Computed values

[DFT-r2SCAN] BaAu2 [P6/mmm, No. 191]: (ρλ)_max (worst transport axis) = 38.6 ×10⁻¹⁶ Ω m²
[DFT-r2SCAN] BaLaGa [P4/nmm]: (ρλ)_max (worst transport axis) = 190 ×10⁻¹⁶ Ω m²
[DFT-r2SCAN] La6RhIrPt2 [R3, No. 146]: (ρλ)_max (worst transport axis) = 33.5 ×10⁻¹⁶ Ω m²
[r2SCAN+rVV10] Ca4BiSbN [I4mm, No. 107]: (ρλ)_max (worst transport axis) = 46.8 ×10⁻¹⁶ Ω m²